DFT results

Q: What does hybrid DFT (HSE06) give for SrBi₂ZrO₆ (R3)?
A: The calculated Eg is 4.31 eV.

Q: What does hybrid DFT (HSE06) give for C at the N position (4-fold site) in LiCaMgSiN₃ (C2/m) (site fraction 1/12)?
A: The cell length a is 5.555 Å, the cell parameter along the b axis is 9.907 Å, the length of lattice vector c is 6.032 Å, the average distance from the dopant site to its nearest neighbor is 1.811 Å and the per-atom volume change ΔV/V0 is 1.958 %.

Task: estimate the DFT-PBEsol result for a (110) slab of V₂MoPd (roughly 11 Å in thickness, outermost Pd sites occupied by Ni).
Answer: mean density of states in a window of roughly ±0.2 eV centred on EF 1.112 states/eV per atom

Task: estimate the PBEsol+DMFT result for Ti at the Sn position in fluorite-type PtSn₂ (site fraction 1/16).
Answer: maximum PM-phase persistent d-shell moment 0.163 Bohr magnetons and largest instantaneous d-shell magnetic moment 1.607 Bohr magnetons

Q: What does hybrid DFT (HSE06) give for a neutral Zr vacancy (next to 1 Ga, 12 Mn and 3 Zr) in Zr₃Mn₈Ga (P3m1) (supercell size: 36 atoms, reference: pure elements) (remark: doubtful: it includes the strain energy of another functional's geometry)?
A: The E_f is -0.11 eV.

Task: estimate the rVV10 result for iodine (C2).
Answer: cell length a 7.731 Å, cell parameter along the b axis 4.470 Å and length of lattice vector c 14.81 Å

Q: What does HISS+SOC give for the (110) face of MgY₂Au (P4/mmm) (slab thickness = 12.9 Å) (remark: doubtful: it includes the strain energy of another functional's geometry)?
A: The γ_surf is 1.10 J m⁻².

Task: estimate the DFT (r2SCAN) result for the (100) face of Nb₂In₅ (P4/mbm) (slab thickness = 10.0 Å).
Answer: γ_surf 1.36 J m⁻²

Task: estimate the DFT (r2SCAN) result for Hf₃Nb₃B₄ (Amm2).
Answer: ΔEf -0.61 eV/atom

Task: estimate the MACE-MPA-0 (machine-learned potential) result for the (010) face of ordered Ge₀.₇₅Si₀.₂₅C (Cm) (slab thickness = 13.0 Å).
Answer: γ_surf 0.56 J m⁻²

Q: What does hybrid DFT (HSE06) give for the (100) face of HfNb₄N₅ (I4/m) (slab thickness = 7.0 Å)?
A: The mean density of states in a window of roughly ±0.2 eV centred on EF is 0.294 states/eV per atom.

Task: estimate the hybrid DFT (HSE06) result for a neutral Mg vacancy (site 1 of 2) in Mg2PtGaO6 (R3) (40-atom cell) (remark: doubtful: the average over energy may be far from the value at the Fermi level itself, and can even change the other way).
Answer: mean density of states in a window of roughly ±0.4 eV centred on EF 0.249 states/eV per atom

Task: estimate the PBEsol+SOC result for a neutral Y vacancy (site 2 of 2) in Y₃Sc₄N₇ (Immm) (28-atom host supercell).
Answer: total spin moment per cell 0.987 Bohr magnetons, maximum spin magnetic moment on a single atom 0.184 Bohr magnetons and magnitude of the largest atomic orbital magnetic moment 0.001 Bohr magnetons

Q: What does r2SCAN+rVV10 give for the (101̄0) face of Sc₂RhGa₃ (P6₃/mmc) (slab thickness = 4.5 Å)?
A: The mean density of states in a window of roughly ±0.2 eV centred on EF is 0.705 states/eV per atom.

Q: What does DFT (LDA) give for Hf substituting for In (site 2 of 5) in In5Al2PAs6 (Imm2) (1 in 10) (remark: doubtful: it includes the strain energy of another functional's geometry)?
A: The ΔE_sub is 0.45 eV.

Q: What does hybrid DFT (HSE06) give for a (11-20) film of Y2PtAs2 (about 8 Å thick (on the ordered crystal's own axes), with Pd for the outermost Pt)?
A: The CBM depth below vacuum is 3.42 eV.

Q: What does DFT-PBEsol give for S substituting for Se (site 1 of 3) in a sheet of W2Se3Te (8.33% S) (remark: doubtful)?
A: The vacuum work function is 5.00 eV.

Q: What does r2SCAN+rVV10 give for Tl at the In position in MnPd₆In (P4/mmm) (site fraction 1/4)?
A: The mean density of states in a window of roughly ±0.4 eV centred on EF is 0.735 states/eV per atom, the electron spin polarization in an energy window around EF is -7.24 %, the total spin moment per cell is 18.8 Bohr magnetons and the maximum spin magnetic moment on a single atom is 4.207 Bohr magnetons.

Task: estimate the DFT (r2SCAN) result for Rb₄CuSi₂O₇ (P1̄).
Answer: cell length a 6.279 Å, cell parameter along the b axis 7.132 Å and length of lattice vector c 7.157 Å

Task: estimate the r2SCAN+SOC result for a neutral Zr-on-Al antisite in ZrTa2Al4 (I4/mmm) (28-atom cell, from the pure elements).
Answer: E_f 1.95 eV

Task: estimate the r2SCAN+rVV10 result for Ni₃AuSn₂Sb (P1).
Answer: mean density of states in a window of roughly ±0.4 eV centred on EF 0.466 states/eV per atom

Task: estimate the BEEF-vdW result for Sb₂TeSe₂ (C2/m) (remark: doubtful: the gap is so narrow that the bands may be inverted).
Answer: mh* (harmonic average over directions) 0.326 m₀

Task: estimate the DFT (r2SCAN) result for the (10-10) surface of Sr2LaTe3 (P-3m1) (11.9 Å film).
Answer: γ_surf 0.76 J m⁻²

Task: estimate the DFT-PBEsol result for the (001) face of SrPdSi (P2₁3) (slab thickness = 13.0 Å).
Answer: γ_surf 1.19 J m⁻²

Task: estimate the rMS-RPBEl result for neutral Pt on the Si site (next to 3 Ir, 1 Pt and 5 Zr) in Zr₂IrPtSi₂ (Pmn2₁) (24-atom host supercell).
Answer: mean density of states in a window of roughly ±0.4 eV centred on EF 0.518 states/eV per atom

Q: What does DFT-PBEsol give for the (112̄0) face of LaZnAsN (R3m) (slab thickness = 7.9 Å)?
A: The γ_surf is 0.81 J m⁻².

Q: What does hybrid DFT (HSE06) give for the (100) face of Y₅SiSe₄ (I4/m) (slab thickness = 4.5 Å) (remark: doubtful: it includes the strain energy of another functional's geometry)?
A: The γ_surf is 0.96 J m⁻².

Q: What does mBEEF give for La at the Ba position in Ba₂OsHO₆ (Cm) (site fraction 1/10) (remark: not the ground state)?
A: The total spin moment per cell is 6 Bohr magnetons and the maximum spin magnetic moment on a single atom is 0.879 Bohr magnetons.

Task: estimate the DFT-PBEsol result for a (001) slab of FeNi₂ (thickness: approx. 9 Å).
Answer: calculated Eg 0.00 eV

Q: What does DFT-PBEsol give for CePt2 (Fd-3m)?
A: The mean density of states in a window of roughly ±0.4 eV centred on EF is 2.649 states/eV per atom, the electron spin polarization in an energy window around EF is 39.78 % and the maximum spin magnetic moment on a single atom is 0.500 Bohr magnetons.

Q: What does DFT (LDA) give for the (11-20) surface of SrMg5P4 (P-3m1) (8.4 Å film)?
A: The calculated Eg is 1.21 eV.

Task: estimate the hybrid DFT (HSE06) result for the (101̄0) face of CrFe₃Sb₄ (P3̄m1) (slab thickness = 3.4 Å).
Answer: mean density of states in a window of roughly ±0.2 eV centred on EF 0.211 states/eV per atom, electron spin polarization in an energy window around EF -11.81 % and maximum spin magnetic moment on a single atom 4.007 Bohr magnetons